DFT results

hydroxylated α-Al2O3(0001), with 15.3 bridging OH per nm², reaction O-Si(OEt)3* + H2O → O-Si(OH)(OEt)2* + EtOH (co-reactant's ligand exchange; following O-H* + Si(OEt)4 → O-Si(OEt)3* + EtOH; the grafted Si is bonded to one O of the surface), 1.37 nm² cell by transition-state theory on HSE06-D3(BJ)//r2SCAN+rVV10 (remark: r2SCAN+rVV10 missed its lab check on barriers) -> log10 of the rate of crossing the barrier in s⁻¹ (from the gas at 1 Torr, per free site, 100 °C) -13.4, log10 of the rate of crossing the barrier in s⁻¹ (from the gas at 1 Torr, per free site, 200 °C) -10.4, log10 of the rate of crossing the barrier in s⁻¹ (from the gas at 1 Torr, per free site, 300 °C) -8.4, log10 of the rate of crossing the barrier in s⁻¹ (from the gas at 1 Torr, per free site, 400 °C) -7.0, log10 of the rate constant of crossing the barrier in s⁻¹ (from the adsorbed state, 100 °C) -10.2, log10 of the rate constant of crossing the barrier in s⁻¹ (from the adsorbed state, 200 °C) -5.7
bare TiN(100), surface N atom (bonded to 5 Ti, and to Si of the adsorbate; level with the adsorbate-free surface's top heavy atom) beside intact adsorbed SiH2, coverage 0.86 per nm² by r2SCAN ΔSCF on r2SCAN+rVV10 geometries (remark: its lab check passed, but had no case like this) -> core-level N 1s binding energy (from the Fermi level, calibrated to one measured line) 397.53 eV, core-level N 1s binding-energy shift (relative to the substrate's own line) 0.31 eV, initial-state part of the N 1s shift (relative to the substrate's own line) 0.16 eV, final-state (screening) part of the N 1s shift (relative to the substrate's own line) 0.15 eV
amorphous oxide of In and Ga in the atomic ratio 3:1, O atom (bonded to 3 In and 1 Ga; 2.92 Å from the defect) at an O vacancy (charge 0; the missing O was bonded to 3 In and 1 Ga; nearest metals Ga at 1.6 Å, In at 2.0 Å, In at 2.3 Å, In at 2.7 Å and Ga at 3.4 Å) by LAK on r2SCAN geometries (remark: such values missed their lab check; a learned potential made the glass; it may ionize in a larger cell) -> quadrupole coupling C_Q of ¹⁷O 1.64 MHz
BaTiO3 perovskite (1 Ga replacing Ti, 1 H interstitial, 8-f.u. cell), lowest-energy configuration found, zero stress, space group P1, pseudocubic axes with a ≤ b ≤ c by DFT-PBEsol (remark: not checked against measurements; includes local shifts around the defects) -> mean polar displacement of Ti along a 0.008 Å, mean polar displacement of Ti along b 0.102 Å, mean polar displacement of Ti along c 0.131 Å
SiH3N(CH3)2–ScSi(010) adsorption system (scandium/silicon surface termination, Miller indices in the c < a < b setting) by RPBE//rev-vdW-DF2 (remark: the same calculation in rev-vdW-DF2 missed its lab check; some starts fell apart, so it may be short-lived) -> adsorption energy (negative if bound) -0.61 eV, formation energy (against CH4(g), NH3(g), SiH4(g) and H2(g)) 1.52 eV
MgZnSe2 in P-4m2, No. 115, Br-for-Se substitution, atomically ordered alloy by DD-RSH-CAM + a hydrogenic model with r2SCAN's band mass (remark: this method missed its lab check) -> transition level above valence band (+1/0) 3.71 eV, transition level below conduction band (+1/0) 0.04 eV
rutile (TiO2), Ta-for-Ti substitution, charge 0, spin 1/2, about C2v symmetry, nucleus: O with 3 Ti at 1.86 to 2.03 Å, 2.03 Å from the atom with the most spin, mean of 2 alike, the higher in isotropic coupling's size of 2 such by hybrid DFT (HSE06) (remark: the defect's images may have set the spin's place; the sign means little, as η is near 1) -> quadrupole coupling eQVzz/h of ¹⁷O 1.27 MHz, field-gradient asymmetry η 0.96
the reaction Ir(acac)(CO)2* → Ir(CH3C(O)CC(CH3)O)(CO)2* + H* on Ir(211) precovered with 4.4 Al per nm², 1.82 nm² cell, acac: acetylacetonate by harmonic transition-state theory on rev-vdW-DF2 (remark: this method missed its lab check on clean surfaces' barriers; only an estimate, as no saddle converged; may be too fast, as any rise to the separated fragments isn't counted) -> log10 of the reaction probability per collision from the gas (300 °C) 0.0